DFT results

With r2SCAN+rVV10, we obtain for AgGe2AsSe6 (space group C2/c) (at 300 kelvin) a median speed of the phonons responsible for heat conduction along the hardest heat-flow direction of 0.89 km s⁻¹ and a median lifetime of heat-carrying phonons along the direction of lowest thermal conductivity of 4.5 ps. With r2SCAN + SOC, we obtain for holes in RbH2PO4·H2O (space group P21/c) (remark: The holes are so heavy that they may hop rather than move in bands, which the calculation assumes) a Seebeck coefficient α for a doping density of 1e+18/cm³ at 900 K of 898 μV/K, a Seebeck coefficient α for a doping density of 1e+19/cm³ at 900 K of 700 μV/K, a Seebeck coefficient α for a doping density of 1e+20/cm³ at 900 K of 502 μV/K and a Seebeck coefficient α for a doping density of 1e+21/cm³ at 900 K of 305 μV/K. Calculations on Li4(OH)3Cl (space group P21/m) with r²SCAN yield a maximum phonon frequency of 3798 cm⁻¹, a highest LO phonon frequency at Γ of 3798 cm⁻¹, an arithmetic mean of the phonon frequencies of 710 cm⁻¹, a Debye characteristic temperature from the first moment of the phonon spectrum of 1362 K, a widest phononic band gap of 2951 cm⁻¹ and an E_ZPE of 132.0 meV per atom. With r2SCAN+rVV10, we obtain for BaMnSbF (space group P4/nmm) an rms atomic displacement of barium per Cartesian direction at 298 K of 0.098 Å, an rms atomic displacement of manganese per Cartesian direction at 298 K of 0.103 Å, an rms atomic displacement of antimony per Cartesian direction at 298 K of 0.096 Å and an rms atomic displacement of fluorine per Cartesian direction at 298 K of 0.112 Å.